Calculated properties

Compound & Space group & Functional & Wavenumber of the lowest-lying optical phonon at the Brillouin zone centre (negative if imaginary) [cm⁻¹] \\
\hline
Rb2Te & P63/mmc & PET-MAD-S 1.6 (machine-learned potential) & 36.90 \\